Compound; Space group; Theory; V/N [Å3/atom]
MnZr2Cl6; P-3m1; r2SCAN+U; 22.9